Q: What does DFT-PBEsol give for Mn at the coincidence interface of Cu(111) with N-terminated TiN(111) (one solute atom per 0.66 nm², matched at 4:3 surface cells, rotated by 30°, TiN strained by -2.4% and -2.4%) (remark: not checked against measurements; an idealized interface, with no sites tried inside the TiN)?
A: The segregation energy from a substitutional site in bulk Cu (negative if bound) (most stable site) is -0.79 eV.

Q: What does HSE06-D3(BJ)//r²SCAN+rVV10 give for the reaction O-H* + MoOF4 → O-MoF4(OH)* on amorphous HfO2 with 6.7 OH/nm² (1.19 nm² cell) (remark: not checked against measurements; one patch of a glass that a learned potential made; other bonds change too)?
A: The reaction energy (from the separated reactants to the adsorbed products) is -1.14 eV.

Q: What does DFT-r2SCAN give for an O atom (bonded to 1 In and 2 Ga; 3.51 Å from the defect) at interstitial H (charge -1; as a hydroxyl; nearest metals Ga at 2.6 Å, Zn at 2.6 Å, Zn at 2.7 Å, In at 3.0 Å and Ga at 3.2 Å) in glassy InGaZnO4 (remark: such values missed their lab check; a learned potential made the glass; it may ionize in a larger cell; metals trap two of the electrons, and in HSE06 such forms are almost never as stable as charge +1; includes a lasting rearrangement of the glass)?
A: The quadrupole coupling C_Q of ¹⁷O is 5.05 MHz and the field-gradient asymmetry η is 0.72.

Task: estimate the ωB97M-V//r²SCAN+rVV10 result for adsorbed W(CO)6 on β-Si3N4(0001) terminated with 6.0 F plus 6.0 NH per nm² (coverage 0.67 per nm², intact) (remark: not checked against measurements).
Answer: adsorption energy (negative if bound) -0.57 eV

Q: What does optB88-vdW//rev-vdW-DF2 give for CH2C(C)CHO* + O* -> CH2C(C)CO* + OH* on Ru (10-15) (remark: the same calculation in rev-vdW-DF2 missed its lab check)?
A: The activation barrier from the separately adsorbed reactants is 1.91 eV.

Task: estimate the DFT-r2SCAN result for a Zn atom (neighbours O at 1.89, 1.91, 1.94 and 2.01 Å; nearest metal Ga at 2.86 Å; 3.48 Å from the defect) at an O vacancy (charge +2; the missing O was bonded to 1 In and 3 Zn; nearest metals Zn at 1.8 Å, Zn at 2.7 Å, In at 3.1 Å, Zn at 3.5 Å and Ga at 3.6 Å) in non-crystalline In–Ga–Zn oxide with [In]:[Ga]:[Zn] = 2:1:2 (remark: such values missed their lab check; a learned potential made the glass; includes a lasting rearrangement of the glass).
Answer: quadrupole coupling C_Q of ⁶⁷Zn 20.2 MHz and field-gradient asymmetry η 0.27

Task: estimate the HSE06//r²SCAN+rVV10 result for initially bare α-MoO3(010), after adsorbing 7.0 HF per nm² (1.29 nm² cell) (remark: a rebuilt layer, which a real surface needn't reach; the slab may be too thin).
Answer: shift of the vacuum level from the unmodified surface (against the potential deep in the slab) -0.50 eV

Task: estimate the B3LYP-D4/C-PCM result for the fourth transition state in the aqueous cleavage of the Si-O bond of Si(OH)F2-OSi(OH)3 (a cluster model of SiO2) by HF2⁻ (3 further explicit waters, etchant at 1 mol/L, associative path; at this point: Si-O breaks).
Answer: Si-O distance (bond to the leaving group) 2.560 Å and magnitude of the imaginary frequency 37 cm-1

Task: estimate the DFT-r2SCAN result for interstitial Ru in amorphous Ta39Al14N47 (relaxed from the largest voids, mean over sites) (remark: not checked against measurements; a learned potential made the glass).
Answer: solution energy (against bulk Ru) 1.59 eV

Q: What does RPBE//r²SCAN+rVV10 give for the ligand transfer F* + AlCl(CH3)2 → CH3* + AlFCl(CH3), which hands CH3 to a top Al atom (originally bonded to 5 F) on α-AlF3(01-12) at its fivefold site (1.92 nm² cell) (remark: not checked against measurements)?
A: The adsorption energy before reaction (negative if bound) is -1.00 eV, the reaction energy (from the separated reactants to the separated products) is 0.94 eV, the reaction energy (from the separated reactants to the adsorbed products, before desorption) is -0.26 eV and the desorption energy of the gaseous product is 1.19 eV.

Q: What does DFT-r2SCAN give for an In atom (neighbours O at 2.13, 2.22, 2.24, 2.42 and 2.43 Å; H at 1.88 Å; nearest metal Zn at 3.10 Å; 1.88 Å from the defect) at an O vacancy holding one H (charge 0; as H on metal; the missing O was bonded to 2 In and 2 Zn; nearest metals In at 1.9 Å, Zn at 2.0 Å, Zn at 2.2 Å, In at 2.7 Å and Zn at 3.5 Å) in non-crystalline In–Ga–Zn oxide with [In]:[Ga]:[Zn] = 1:1:2 (remark: not checked against measurements; a learned potential made the glass; this method's Ga and In couplings were 30 to 70% too small in two measured radicals; the isotropic part lacks core polarization; this form is never the stable one in HSE06)?
A: The isotropic ¹¹⁵In hyperfine coupling is 242 MHz, the principal ¹¹⁵In hyperfine value (smallest in size) is 234 MHz, the principal ¹¹⁵In hyperfine value (middle in size) is 234 MHz and the principal ¹¹⁵In hyperfine value (largest in size) is 259 MHz.

Q: What does r²SCAN ΔSCF on r²SCAN+rVV10 geometries give for a surface O atom (bonded to H and Si, and to B of the adsorbate; donating an H bond to O; 0.1 Å below the adsorbate-free surface's top heavy atom) beside intact adsorbed BBr3 on α-cristobalite SiO2(101) slab with single (Q3) silanols at a coverage of 4.9 nm⁻² (coverage 0.61 per nm²) (remark: its lab check passed, but had no case like this)?
A: The core-level O 1s binding energy (from the vacuum level of the adsorbate-free surface, calibrated to one measured line) is 540.16 eV, the core-level O 1s binding-energy shift (relative to the substrate's own line) is 2.19 eV, the initial-state part of the O 1s shift (relative to the substrate's own line) is 2.24 eV and the final-state (screening) part of the O 1s shift (relative to the substrate's own line) is -0.05 eV.

Q: What does PBE0-D3(BJ)//ωB97X-D3(BJ) give for gaseous NCl3 (name: nitrogen trichloride)?
A: The vertical ionization energy is 10.24 eV.

Task: estimate the DFT-r2SCAN result for the substitutional Cl-P pair (both on Cu sites) in Cu in Fm-3m (108-site supercell, 4.59 Å apart, on lattice sites 4.37 Å apart, sharing 2 host neighbours).
Answer: shortest P-Cu distance 2.49 Å and displacement of P off the lattice site 0.02 Å

Task: estimate the LAK on r²SCAN geometries result for an O atom (bonded to 2 In and 1 Zn at 1.85 to 2.07 Å) in non-crystalline In–Ga–Zn oxide with [In]:[Ga]:[Zn] = 2:2:1 (defect-free, quenched sample 6) (remark: such values missed their lab check; a learned potential made the glass).
Answer: quadrupole coupling C_Q of ¹⁷O 3.92 MHz

Task: estimate the DFT-r2SCAN result for V_Al on Al-terminated C2/m CuAl(11-1) (top atoms shifted to the lowest form found in the cut's own cell, cell with β = 125°) (remark: this method missed its lab check on pure metals' adatoms; its lowest form is Al vacancy plus Al on Cu's site plus Cu on Al's site; another, rearranged cut of this plane is lower; this form of the face wouldn't be stable in equilibrium; the path runs obliquely to this direction).
Answer: migration barrier (along [1-10]) 1.68 eV, activation energy of diffusion, formation plus migration (along [1-10], stoichiometric crystal at 300 °C) 2.08 eV, saddle-point energy relative to the unreconstructed defect (along [1-10]) 1.67 eV, migration barrier (across [1-10]) 1.68 eV, activation energy of diffusion, formation plus migration (across [1-10], stoichiometric crystal at 300 °C) 2.08 eV and saddle-point energy relative to the unreconstructed defect (across [1-10]) 1.67 eV

Q: What does r²SCAN+rVV10//rev-vdW-DF2 give for cyclo[CCH2CH(O)CHCHCH]_ad + O_ad → cyclo[CCHCH(O)CHCHCH]_ad + OH_ad on the (110) surface of Mo (remark: not checked against measurements)?
A: The reaction energy (each species adsorbed separately) is 0.90 eV.

Q: What does transition-state theory on rev-vdW-DF2//r²SCAN+rVV10 give for the reaction Ge2H6(g) → Ge2H5* + H* (dissociative adsorption) at the two atoms of one dimer (bare Ge and bare Ge) on clean Ge(001)-2×1 (2.56 nm² cell) (remark: r2SCAN+rVV10 missed its lab check on barriers)?
A: The log10 of the rate of crossing the barrier in s⁻¹ (from the gas at 1 Torr, per free site, 300 °C) is 0.1, the log10 of the rate of crossing the barrier in s⁻¹ (from the gas at 1 Torr, per free site, 400 °C) is 0.3, the log10 of the rate of crossing the barrier in s⁻¹ (from the gas at 1 Torr, per free site, 500 °C) is 0.5, the log10 of the rate constant of crossing the barrier in s⁻¹ (from the adsorbed state, 300 °C) is 7.1, the log10 of the rate constant of crossing the barrier in s⁻¹ (from the adsorbed state, 400 °C) is 7.9 and the log10 of the rate constant of crossing the barrier in s⁻¹ (from the adsorbed state, 500 °C) is 8.4.

Q: What does harmonic transition-state theory on optB88-vdW//rev-vdW-DF2 give for the decomposition of adsorbed SiH2I2 to adsorbed SiHI2 and adsorbed H on silicon-terminated tetragonal MoSi2(112) with 16.9 extra silicon atoms preadsorbed per square nanometer (1.24 nm² cell) (remark: the same calculation in rev-vdW-DF2 missed its lab check on clean surfaces' barriers; the layer has a lower arrangement that the search missed; the surface itself rearranges; counts from the reactant's rearranged layer; a lower path, on which other bonds change too, may exist)?
A: The log10 of the reaction probability per collision from the gas (300 °C) is -0.2.

Task: estimate the r²SCAN+rVV10 result for the band of the bend of SiH bonded to three Si (6 modes per cell) at the reacting site before the step SiHCl3(g) → SiCl3* + H* (at two bonded surface atoms (bare Si and bare Si)) on otherwise H-saturated Si(110) surface (1.3 nm² cell).
Answer: harmonic wavenumber of the band's lowest mode 615 cm-1 and harmonic wavenumber of the band's highest mode 642 cm-1

Task: estimate the harmonic transition-state theory on RPBE//rev-vdW-DF2 result for the reaction Co(Me-amd)2* → Co(Me-amd)* + Me-amd* on Al/Co-terminated CoAl(110) (Me-amd: N,N'-dimethylacetamidinate) (remark: DFT didn't follow the whole path).
Answer: log10 of the forward rate constant in s⁻¹ (200 °C) 10.6, log10 of the forward rate constant in s⁻¹ (300 °C) 11.0, log10 of the forward rate constant in s⁻¹ (400 °C) 11.2, log10 of the backward rate constant in s⁻¹ (300 °C, per site at unit coverages) 4.0 and log10 of the reaction probability per collision from the gas (300 °C) -8.1

Task: estimate the B3LYP-D4/C-PCM result for the intermediate in the aqueous cleavage of the In-O bond of In(OH)2(H2O)-OIn(OH)2(H2O) (a cluster model of In2O3) by Cl⁻ (3 further explicit waters, etchant at 1 mol/L, a path on which the metal first binds the new group; at this point: with the bond whole and a new group other than water on the metal).
Answer: In-O distance (bond to the leaving group) 2.142 Å, In-Cl distance (new bond) 2.514 Å and angle between the new bond and the bond to the leaving group 97 degrees

Task: estimate the r²SCAN+rVV10 result for Cu(i) in GeAsSe in Pnna.
Answer: Bader charge of the Cu atom (defect charge +1) 0.44 e and Bader charge of the Cu atom (defect charge -1) 0.42 e

Q: What does optB86b-vdW on r²SCAN geometries give for dissolved Au in TiN in Fm-3m (rich limits set by the pure elements or spontaneous vacancies, ignoring other compounds) (remark: not checked against measurements)?
A: The equilibrium activation energy of diffusion as an interstitial, from its most stable site (Ti-rich) is 8.38 eV and the equilibrium activation energy of diffusion as an interstitial, from its most stable site (N-rich) is 8.63 eV.